Relaxed structures from a DFT study of interstitial In near the interface of amorphous HfO2 on amorphous In3GaZn2O8

They can include metastable forms and reference structures, such as a clean host or a free molecule. Learned potentials proposed many of the starting structures, and made any amorphous part.

A periodic cell (Ga10Hf40In31O160Zn20, charge +2, net moment 1 μB), relaxed in HSE06:
261
Lattice="11 0 0 0 11 0 0 0 26.6804" pbc="T T T"
O 5.269 3.303 0.112
O 4.248 5.825 0.306
In 1.751 9.245 0.416
O 5.205 10.948 0.466
O 3.566 8.32 0.717
Ga 0.8 4.109 0.786
In 9.537 1.878 0.92
O 10.496 5.422 0.964
Zn 5.05 1.736 1.223
O 0.455 7.755 1.206
O 7.074 5.329 1.383
Zn 6.949 7.386 1.476
O 7.326 9.708 1.544
O 8.896 7.393 1.632
In 9.593 9.395 1.837
O 0.572 2.637 1.942
O 1.945 5.061 2.005
In 4.872 9.515 2.048
O 0.677 10.19 1.981
Zn 5.827 4.061 2.092
In 3.661 6.518 2.137
In 1.786 0.958 2.153
O 9.244 0.414 2.433
In 8.887 5.281 2.376
O 3.536 2.091 2.495
O 6.468 2.215 2.502
Ga 0.75 6.439 2.488
Zn 7.243 0.357 2.597
O 9.142 3.213 2.739
O 5.392 7.598 2.759
O 3.097 10.361 2.962
Zn 3.055 3.804 3.303
O 4.65 4.986 3.344
O 2.149 7.345 3.321
O 10.504 5.921 3.715
O 5.704 10.656 3.664
In 1.523 9.213 3.789
Zn 4.169 0.812 3.917
O 10.24 9.101 3.931
Zn 7.725 2.531 3.95
In 10.985 3.401 3.991
O 7.9 5.624 4.249
O 0.68 1.266 4.26
In 9.928 0.141 4.512
In 5.757 6.5 4.633
In 9.207 7.38 4.683
O 1.853 3.939 4.782
O 7.97 0.652 4.863
O 7.236 8.055 4.875
In 6.591 9.865 5.408
O 3.436 1.303 5.554
O 9.767 3.631 5.628
O 7.038 3.077 5.67
O 3.828 6.85 5.719
O 1.844 9.183 5.829
Ga 8.062 4.637 5.851
In 2.572 5.222 6.246
In 1.494 1.196 6.26
O 6.284 5.456 6.334
O 4.711 9.67 6.412
O 10.648 0.052 6.504
O 9.852 7.934 6.551
Ga 3.362 8.391 6.603
In 7.598 1.416 6.893
Zn 5.466 3.555 6.868
Ga 4.212 0.375 6.96
Zn 0.26 9.177 6.962
O 7.474 10.361 7.205
O 5.55 1.534 7.391
O 8.782 5.318 7.425
O 3.787 4.191 7.504
O 0.96 5.511 7.459
In 10.512 3.966 7.664
O 2.667 0.302 7.919
O 0.798 2.274 7.914
Ga 9.091 7.056 7.926
O 9.024 2.287 8.05
Zn 6.394 6.009 8.142
O 2.905 8.059 8.391
In 10.24 0.566 8.55
O 7.488 7.56 8.713
O 6.313 4.033 8.785
O 0.429 9.746 8.848
Zn 1.363 6.684 8.966
In 7.001 9.659 9.084
O 10.337 7.015 9.285
Zn 5.413 1.31 9.41
Zn 2.074 1.97 9.358
In 4.306 4.417 9.538
In 2.53 9.852 9.501
O 4.986 10.38 9.549
O 8.999 10.035 9.719
O 7.267 1.213 9.758
In 7.972 3.305 9.755
O 9.95 4.227 9.771
O 5.287 6.363 9.761
O 3.959 2.418 9.879
O 2.643 5.635 10.179
Ga 10.422 8.786 10.236
O 10.373 1.211 10.49
O 2.248 0.468 10.747
In 3.722 7.32 10.689
O 1.287 7.986 10.669
Ga 9.695 5.889 10.757
In 6.916 7.043 11.032
O 1.597 2.976 11.123
O 6.61 9.072 11.149
O 7.917 5.251 11.171
In 8.509 0.554 11.271
O 9.071 7.638 11.319
O 3.513 9.155 11.477
Ga 5.12 10.113 11.522
In 10.565 3.039 11.568
Zn 0.671 0.357 11.805
O 8.47 2.689 11.783
In 3.52 1.915 11.902
In 2.006 4.792 12.015
O 10.705 9.666 12.01
O 4.016 4.058 12.068
O 10.813 5.236 12.107
O 5.385 0.869 12.218
O 5.177 6.824 12.476
In 1.232 8.319 12.709
Zn 8.02 4.201 12.913
O 10.743 1.489 13.12
In 9.023 8.749 13.084
O 8.059 10.692 13.074
Ga 4.921 5.146 13.198
O 2.117 6.441 13.35
O 2.601 1.009 13.543
O 5.168 9.837 13.645
O 1.167 3.861 13.821
O 6.382 4.28 13.839
O 10.606 7.542 13.868
Zn 5.692 8.008 14.04
O 7.574 7.727 14.097
Hf 6.313 0.42 14.172
Zn 3.349 10.358 14.233
Hf 0.012 5.603 14.258
O 9.259 4.537 14.38
O 2.238 8.814 14.449
Zn 9.694 0.735 14.646
Hf 1.132 2.033 14.588
O 4.241 5.35 14.932
O 5.255 2.001 15.049
Hf 2.922 6.963 15.238
O 0.36 10.906 15.297
O 7.979 0.634 15.389
Zn 8.134 6.83 15.644
O 10.474 2.442 15.716
Hf 5.74 4.032 15.772
O 4.678 7.972 15.78
O 1.452 5.659 15.858
O 2.449 2.3 16.109
O 9.93 6.092 16.131
O 5.775 10.751 16.147
O 3.067 10.661 16.286
O 7.458 2.994 16.388
Hf 9.276 3.886 16.364
O 6.784 5.605 16.506
Hf 1.317 9.808 16.578
Hf 4.269 1.253 16.698
O 1.885 7.856 16.824
O 7.515 8.106 17.136
Hf 7.672 1.079 17.294
O 4.458 3.496 17.27
Hf 5.605 8.996 17.259
Hf 0.393 6.479 17.48
O 0.23 4.253 17.646
O 9.313 10.797 17.708
Hf 2.033 3.287 17.796
O 10.563 8.353 17.819
O 8.745 4.856 18.129
O 5.782 1.441 18.173
O 9.196 2.243 18.186
O 3.254 1.727 18.486
Hf 7.086 6.034 18.469
Hf 8.719 8.971 18.515
O 1.062 10.57 18.535
O 7.033 10.224 18.596
O 5.396 7.425 18.656
O 4.452 9.894 18.695
O 0.852 2.13 19.062
Hf 10.297 0.719 19.235
O 2.839 4.338 19.302
Hf 4.94 3.052 19.379
Hf 10.021 3.822 19.392
O 6.189 4.575 19.372
O 2.11 7.336 19.401
O 10.9 5.938 19.494
O 8.381 7.243 19.575
Hf 3.986 8.189 19.916
In 0.654 8.769 19.863
Hf 2.363 0.756 19.995
Hf 5.913 0.035 20.125
O 9.269 10.081 20.285
O 6.681 2.05 20.361
O 9.703 2.096 20.638
Hf 1.866 5.607 20.605
O 4.313 1.159 20.665
O 8.679 4.613 20.72
O 2.524 9.79 20.69
O 0.443 4.031 20.998
O 3.908 6.506 21.006
O 0.549 0.378 21.102
Hf 9.527 6.388 21.206
O 5.12 9.284 21.168
O 4.796 3.689 21.392
Hf 7.159 3.507 21.677
O 2.256 1.989 21.761
O 0.413 6.754 21.89
O 6.948 10.662 21.912
Hf 0.235 2.34 21.955
O 8.388 7.829 22.122
Hf 8.74 9.78 22.273
O 6.575 5.357 22.434
O 2.369 5.286 22.52
Hf 1.738 10.126 22.597
Hf 4.122 2.192 22.702
Hf 4.544 5.63 22.716
O 10.69 9.507 22.964
O 6.197 2.255 23.123
O 8.743 2.916 23.056
O 9.118 5.635 23.1
O 2.293 8.39 23.129
Hf 5.506 9.569 23.147
O 3.865 10.996 23.152
O 5.364 7.524 23.377
Hf 1.456 6.681 23.667
O 4.252 3.936 23.786
Hf 7.426 6.77 23.77
O 8.955 0.19 23.867
O 0.31 3.015 23.855
O 1.119 0.334 24.101
O 7.384 8.959 24.099
Hf 7.638 1.7 24.414
Hf 9.685 4.266 24.499
O 3.225 6.205 24.648
O 6.103 0.147 24.717
O 3.296 1.937 24.731
O 4.225 9.258 24.927
Hf 10.467 10.243 24.915
O 5.866 5.765 24.975
O 0.111 5.867 24.997
Hf 4.07 0.173 25.395
Hf 1.208 1.942 25.393
O 8.067 3.439 25.423
O 0.584 8.536 25.429
O 8.523 6.231 25.474
Hf 4.626 7.379 25.645
Hf 3.915 4.274 25.707
O 10.579 3.187 26.233
Zn 6.964 4.784 26.231
Hf 7.203 9.97 26.162
O 10.861 0.651 26.293
O 2.14 3.585 26.304
O 9.217 9.191 26.251
O 8.019 0.894 26.374
Hf 10.15 7.102 26.393
O 6.293 8.141 26.47
O 2.445 0.304 26.672

A periodic cell (Ga10Hf40In31O160Zn20, charge +1), relaxed in HSE06:
261
Lattice="11 0 0 0 11 0 0 0 26.6804" pbc="T T T"
O 5.994 8.301 0.279
O 4.371 5.728 0.397
In 1.729 9.232 0.385
O 5.242 10.987 0.484
Ga 0.847 4.103 0.779
O 3.454 8.227 0.755
In 9.606 1.831 0.908
O 10.547 5.427 0.966
Zn 5.136 1.839 1.162
O 0.339 7.824 1.229
O 7.076 5.199 1.414
Zn 6.899 7.22 1.585
O 8.832 7.334 1.62
O 7.51 9.768 1.576
In 9.613 9.371 1.835
O 0.625 2.614 1.916
O 0.699 10.227 1.949
O 1.942 5.06 2.028
In 4.896 9.443 1.971
In 1.876 0.955 2.055
In 3.649 6.473 2.165
Zn 5.932 4.088 2.442
In 8.921 5.259 2.373
O 9.303 0.452 2.462
O 3.602 2.106 2.462
O 6.503 2.24 2.533
Ga 0.723 6.455 2.459
Zn 7.279 0.376 2.602
O 9.2 3.205 2.737
O 5.354 7.558 2.867
O 3.136 10.354 2.896
Zn 3.045 3.764 3.315
O 2.113 7.347 3.31
O 4.613 4.97 3.477
O 5.732 10.614 3.608
O 10.495 5.941 3.714
In 1.534 9.24 3.724
Zn 4.201 0.776 3.873
O 10.24 9.096 3.911
Zn 7.83 2.511 3.983
In 0.014 3.351 3.99
O 7.873 5.598 4.237
O 0.706 1.258 4.268
In 9.952 0.13 4.505
In 5.725 6.535 4.714
In 9.215 7.374 4.68
O 1.851 3.934 4.791
O 7.984 0.65 4.869
O 7.257 8.041 4.932
In 6.598 9.869 5.376
O 3.459 1.277 5.516
O 9.76 3.61 5.608
O 7.035 3.082 5.668
O 3.792 6.873 5.713
O 1.832 9.295 5.762
Ga 8.058 4.642 5.852
In 1.514 1.129 6.248
In 2.564 5.233 6.242
O 6.288 5.47 6.377
O 4.716 9.671 6.383
O 10.631 0.04 6.5
Ga 3.317 8.44 6.541
O 9.873 7.923 6.551
Ga 4.228 0.375 6.941
In 7.594 1.414 6.898
Zn 5.47 3.568 6.888
Zn 0.28 9.17 6.962
O 7.446 10.362 7.197
O 5.546 1.551 7.391
O 8.807 5.307 7.416
O 3.792 4.224 7.509
O 0.965 5.495 7.472
In 10.529 3.949 7.645
O 2.694 0.285 7.92
O 0.807 2.242 7.896
Ga 9.101 7.043 7.922
O 9.025 2.293 8.043
Zn 6.333 6.037 8.185
O 2.775 8.092 8.265
In 10.252 0.571 8.538
O 7.491 7.549 8.719
O 6.294 4.068 8.811
O 0.423 9.766 8.842
Zn 1.411 6.715 8.956
In 6.993 9.658 9.077
Zn 2.096 1.924 9.33
O 10.35 7.018 9.281
Zn 5.399 1.319 9.407
In 4.271 4.454 9.549
In 2.55 9.779 9.518
O 4.991 10.385 9.554
O 7.258 1.228 9.732
In 7.974 3.322 9.735
O 8.99 10.032 9.713
O 9.964 4.223 9.761
O 5.229 6.412 9.829
O 3.954 2.438 9.872
O 2.618 5.662 10.211
Ga 10.432 8.799 10.229
O 10.373 1.2 10.483
O 2.265 0.44 10.732
Ga 9.715 5.893 10.739
O 1.274 8.052 10.672
In 6.941 7.053 10.994
O 1.6 2.963 11.118
O 7.937 5.255 11.15
In 3.72 7.194 11.089
In 8.495 0.557 11.245
O 6.623 9.082 11.159
O 9.083 7.643 11.32
In 10.564 3.028 11.544
O 3.532 9.153 11.507
Ga 5.127 10.12 11.514
Zn 0.688 0.371 11.796
O 8.47 2.688 11.754
In 3.506 1.917 11.89
In 1.984 4.777 12.038
O 10.698 9.691 12.034
O 4.009 4.074 12.061
O 10.823 5.244 12.102
O 5.368 0.874 12.223
O 5.33 6.783 12.549
In 1.234 8.348 12.722
Zn 7.977 4.186 12.876
O 10.776 1.509 13.109
O 2.488 6.59 13.12
In 9.037 8.775 13.075
O 8.041 10.718 13.05
Ga 4.918 5.109 13.236
O 2.582 1.039 13.543
O 5.165 9.843 13.664
O 1.154 3.889 13.831
O 6.355 4.175 13.824
O 10.642 7.505 13.824
Zn 5.775 8.03 14.061
Hf 6.291 0.431 14.184
O 7.651 7.803 14.182
Zn 3.34 10.39 14.238
Hf 10.898 5.564 14.258
O 9.181 4.513 14.361
O 2.194 8.843 14.515
Zn 9.689 0.743 14.596
Hf 1.13 2.048 14.63
O 4.23 5.318 14.957
O 5.191 1.988 15.087
Hf 2.972 6.99 15.22
O 0.344 10.91 15.314
O 7.984 0.569 15.367
O 10.412 2.429 15.651
O 1.415 5.755 15.691
Zn 8.201 6.877 15.724
O 4.723 7.957 15.738
Hf 5.755 4.024 15.784
O 9.931 6.016 16.133
O 2.432 2.445 16.163
O 2.993 10.818 16.23
O 5.766 10.775 16.165
O 7.431 2.928 16.385
Hf 9.23 3.877 16.373
O 6.796 5.59 16.458
Hf 1.329 9.797 16.563
Hf 4.289 1.282 16.768
O 2.007 7.833 16.906
O 7.587 8.047 17.214
Hf 7.705 1.009 17.268
Hf 5.625 8.979 17.259
O 4.577 3.517 17.367
O 0.108 4.188 17.528
Hf 0.507 6.404 17.474
O 10.575 8.291 17.724
Hf 2.014 3.417 17.83
O 9.32 10.75 17.752
O 8.666 4.837 18.139
O 5.888 1.38 18.215
O 9.2 2.245 18.166
O 4.166 9.756 18.411
Hf 7.017 6.058 18.46
O 1.062 10.605 18.537
O 3.333 1.945 18.617
O 2.147 5.262 18.63
Hf 8.779 8.935 18.636
O 6.94 10.091 18.606
O 5.384 7.459 18.652
O 0.894 2.191 19.066
Hf 10.265 0.803 19.236
Hf 5.179 2.962 19.419
Hf 10.04 3.936 19.367
O 6.119 4.685 19.491
O 10.774 6.013 19.507
In 0.971 8.606 19.616
O 8.111 7.243 19.675
Hf 4.049 8.389 19.883
Hf 2.402 0.796 19.971
Hf 6.375 0.098 20.341
O 8.654 10.82 20.262
O 6.87 2.204 20.442
O 10 8.712 20.432
O 9.723 2.309 20.641
Hf 1.652 5.806 20.647
O 4.559 1.113 20.686
O 8.769 4.764 20.702
O 3.645 6.55 20.658
O 2.642 9.946 20.733
O 0.644 4.03 20.948
O 5.286 9.354 21.049
O 0.413 0.396 21.071
O 4.292 3.689 21.156
Hf 9.447 6.643 21.208
O 2.278 1.774 21.796
Hf 7.604 3.521 21.787
Hf 0.264 2.38 21.967
O 0.333 6.76 21.976
Hf 9.032 9.834 22.026
Hf 4.504 5.528 22.247
O 7.035 10.537 22.203
O 6.543 5.148 22.414
O 8.341 7.965 22.39
O 2.419 5.535 22.547
Hf 1.824 10.238 22.584
Hf 4.204 2.2 22.656
O 5.276 7.361 23.041
O 10.837 9.505 22.971
O 6.273 2.296 23.076
O 8.995 2.756 23.096
O 8.996 5.538 23.057
O 2.383 8.487 23.102
Hf 5.507 9.437 23.165
O 3.942 10.964 23.177
O 4.235 4.056 23.644
O 8.975 0.054 23.828
O 0.444 3.135 23.837
Hf 7.313 6.637 23.784
Hf 1.488 6.847 23.766
O 1.082 0.419 24.05
Hf 7.666 1.591 24.419
Hf 9.719 4.309 24.53
O 6.902 8.601 24.542
O 3.327 1.957 24.642
O 6.148 0.115 24.739
Hf 10.483 10.225 24.888
O 0.067 5.905 24.974
O 3.036 6.3 24.974
O 4.235 9.236 24.975
O 5.87 5.828 25.083
O 8.056 3.413 25.317
Hf 4.132 0.196 25.368
Hf 1.242 1.971 25.353
O 0.613 8.5 25.393
O 8.517 6.148 25.481
Hf 3.924 4.324 25.611
Hf 4.628 7.365 25.728
O 10.597 3.188 26.221
O 9.203 9.128 26.178
Hf 7.158 9.899 26.236
O 10.897 0.642 26.262
O 8.063 0.856 26.345
O 2.195 3.574 26.308
Zn 6.851 4.571 26.278
Hf 10.09 7.091 26.374
O 5.305 3.176 26.48
O 2.477 0.303 26.617

A periodic cell (Ga10Hf40In31O160Zn20, charge +1), relaxed in HSE06:
261
Lattice="11 0 0 0 11 0 0 0 26.6804" pbc="T T T"
O 6.035 8.261 0.171
O 4.384 5.689 0.38
In 1.727 9.221 0.386
O 5.214 10.967 0.48
O 3.47 8.214 0.732
Ga 0.835 4.089 0.791
In 9.575 1.83 0.915
O 10.544 5.42 0.967
Zn 5.131 1.826 1.165
O 0.364 7.803 1.222
O 7.073 5.2 1.428
Zn 6.915 7.236 1.544
O 8.848 7.335 1.618
O 7.471 9.743 1.553
In 9.601 9.371 1.832
O 0.616 2.606 1.934
O 1.949 5.046 2.025
In 4.904 9.432 1.959
O 0.696 10.207 1.962
In 1.859 0.94 2.083
In 3.661 6.459 2.141
In 8.926 5.255 2.37
O 9.287 0.433 2.464
O 3.595 2.091 2.461
O 6.495 2.227 2.536
Zn 5.956 4.08 2.48
Ga 0.736 6.444 2.461
Zn 7.267 0.354 2.583
O 9.189 3.195 2.737
O 5.368 7.549 2.832
O 3.136 10.335 2.901
Zn 3.048 3.754 3.315
O 2.135 7.331 3.303
O 4.614 4.968 3.477
O 5.736 10.601 3.611
O 10.507 5.928 3.713
In 1.549 9.216 3.747
Zn 4.206 0.761 3.871
O 10.248 9.083 3.913
Zn 7.835 2.477 3.983
In 0.014 3.349 3.99
O 7.884 5.595 4.229
O 0.713 1.246 4.266
In 9.961 0.115 4.512
In 5.729 6.535 4.704
In 9.219 7.364 4.68
O 1.86 3.909 4.8
O 7.997 0.635 4.879
O 7.257 8.036 4.922
In 6.607 9.864 5.385
O 3.47 1.27 5.514
O 9.77 3.608 5.61
O 7.048 3.064 5.661
O 3.811 6.858 5.736
Ga 8.066 4.629 5.84
O 1.848 9.222 5.792
In 2.579 5.213 6.248
In 1.526 1.17 6.251
O 6.294 5.446 6.353
O 4.726 9.662 6.393
O 10.657 0.047 6.506
O 9.876 7.929 6.545
Ga 3.347 8.415 6.588
Ga 4.237 0.37 6.944
In 7.606 1.409 6.91
Zn 5.479 3.55 6.877
Zn 0.279 9.176 6.959
O 7.462 10.355 7.203
O 5.558 1.538 7.397
O 8.806 5.316 7.402
O 3.8 4.191 7.508
O 0.972 5.502 7.463
In 10.527 3.956 7.655
O 2.693 0.29 7.906
O 0.821 2.263 7.902
Ga 9.111 7.051 7.92
O 9.041 2.29 8.045
Zn 6.405 6.005 8.159
O 2.874 8.07 8.353
In 10.262 0.57 8.551
O 7.507 7.554 8.713
O 6.325 4.035 8.795
O 0.443 9.753 8.844
Zn 1.391 6.695 8.964
In 7.01 9.659 9.088
O 10.356 7.015 9.277
Zn 5.421 1.311 9.424
Zn 2.086 1.964 9.358
In 4.311 4.42 9.547
In 2.551 9.834 9.506
O 5 10.384 9.552
O 7.282 1.222 9.747
O 9.011 10.039 9.714
In 7.993 3.313 9.758
O 9.971 4.228 9.763
O 5.291 6.37 9.768
O 3.965 2.421 9.879
O 2.65 5.641 10.191
Ga 10.44 8.791 10.235
O 10.387 1.222 10.488
O 2.26 0.464 10.739
O 1.29 8 10.669
Ga 9.727 5.894 10.754
In 3.747 7.282 10.788
In 6.946 7.047 11.018
O 1.612 2.974 11.131
O 6.613 9.069 11.148
O 7.943 5.257 11.156
In 8.524 0.565 11.269
O 9.092 7.646 11.313
O 3.523 9.152 11.463
Ga 5.126 10.117 11.536
In 10.581 3.046 11.584
Zn 0.688 0.366 11.808
O 8.485 2.699 11.781
In 3.52 1.917 11.91
In 2.009 4.789 12.039
O 10.719 9.679 12.006
O 4.027 4.066 12.06
O 10.83 5.239 12.109
O 5.389 0.888 12.203
O 5.218 6.817 12.478
In 1.257 8.334 12.712
Zn 8.051 4.223 12.91
O 10.755 1.488 13.12
In 9.047 8.769 13.079
O 8.051 10.701 13.058
Ga 4.944 5.135 13.2
O 2.179 6.46 13.323
O 2.606 1.015 13.557
O 5.161 9.853 13.619
O 1.158 3.863 13.84
O 6.4 4.244 13.809
O 10.632 7.557 13.856
Zn 5.755 8.033 14.019
O 7.628 7.738 14.111
Hf 6.292 0.442 14.172
Hf 0.036 5.635 14.296
Zn 3.348 10.379 14.33
O 9.264 4.59 14.378
O 2.265 8.811 14.446
Hf 1.13 2.025 14.612
Zn 9.698 0.737 14.662
O 4.277 5.353 14.929
O 5.224 2.016 15.056
Hf 2.991 7.001 15.241
O 0.376 10.91 15.31
O 7.97 0.592 15.382
O 10.435 2.434 15.692
Zn 8.254 6.852 15.658
O 4.756 7.993 15.729
Hf 5.781 4.053 15.767
O 1.502 5.712 15.841
O 2.466 2.404 16.107
O 5.713 10.771 16.104
O 10.016 6.082 16.16
O 3 10.742 16.345
O 7.465 2.978 16.377
Hf 9.28 3.936 16.362
O 6.828 5.624 16.474
Hf 4.254 1.3 16.722
Hf 1.234 9.798 16.668
O 2.081 7.891 16.886
O 7.594 8.1 17.134
Hf 5.676 9.01 17.232
Hf 7.699 1.077 17.28
O 4.601 3.505 17.32
O 0.095 4.229 17.546
Hf 0.605 6.5 17.555
O 10.64 8.386 17.589
O 9.365 10.829 17.685
Hf 1.951 3.391 17.765
O 8.689 4.877 18.138
O 5.818 1.368 18.186
O 9.164 2.279 18.21
Hf 7.07 6.083 18.453
Hf 8.823 8.99 18.487
O 7.049 10.175 18.505
O 1.034 10.722 18.526
O 3.268 1.958 18.582
O 5.348 7.46 18.568
O 2.265 5.073 18.716
O 4.483 9.936 18.667
O 0.821 2.268 19.103
Hf 10.248 0.821 19.24
Hf 5.142 2.99 19.369
Hf 10.053 3.934 19.369
O 6.16 4.668 19.423
O 10.81 6.002 19.508
O 1.928 7.564 19.487
O 8.29 7.333 19.609
Hf 3.881 8.25 19.786
Hf 2.324 0.828 19.967
In 0.417 8.865 20.057
Hf 5.928 10.911 20.126
O 8.934 10.471 20.23
O 6.752 2.087 20.388
Hf 1.755 5.79 20.612
O 4.373 1.077 20.663
O 9.617 2.292 20.682
O 8.726 4.742 20.696
O 3.852 6.453 20.705
O 2.467 9.896 20.673
O 0.549 4.073 21.008
O 0.43 0.479 21.066
O 5.054 9.207 21.109
O 4.362 3.659 21.179
Hf 9.497 6.534 21.213
Hf 7.574 3.375 21.698
O 2.243 1.84 21.827
Hf 0.214 2.411 21.989
O 0.377 6.779 21.952
O 6.866 10.517 22
Hf 8.805 9.858 22.121
Hf 4.584 5.489 22.308
O 8.353 7.92 22.253
O 6.614 5.107 22.411
O 2.461 5.537 22.535
Hf 1.822 10.261 22.583
Hf 4.161 2.185 22.656
O 10.709 9.564 22.923
O 6.261 2.283 23.061
O 8.953 2.758 23.122
O 9.078 5.581 23.072
O 2.314 8.504 23.132
Hf 5.441 9.406 23.139
O 5.269 7.326 23.165
O 3.863 10.945 23.166
O 4.221 4.005 23.67
Hf 1.491 6.805 23.747
Hf 7.353 6.633 23.776
O 8.827 0.047 23.876
O 0.422 3.14 23.867
O 1.017 0.423 24.036
O 7.019 8.68 24.399
Hf 7.605 1.651 24.468
Hf 9.719 4.312 24.546
O 6.103 0.133 24.724
O 3.299 1.928 24.656
Hf 10.44 10.223 24.865
O 0.088 5.896 24.992
O 3.026 6.248 24.976
O 4.245 9.213 24.959
O 5.91 5.809 25.072
Hf 4.107 0.173 25.375
Hf 1.21 1.948 25.368
O 8.062 3.442 25.366
O 0.576 8.523 25.388
O 8.53 6.177 25.469
Hf 3.899 4.269 25.626
Hf 4.617 7.318 25.688
O 10.588 3.177 26.24
O 9.188 9.136 26.189
Hf 7.155 9.9 26.189
O 10.848 0.631 26.256
O 2.183 3.532 26.335
Zn 6.819 4.572 26.303
O 8.005 0.875 26.384
O 5.313 3.125 26.447
Hf 10.104 7.099 26.375
O 2.443 0.281 26.615
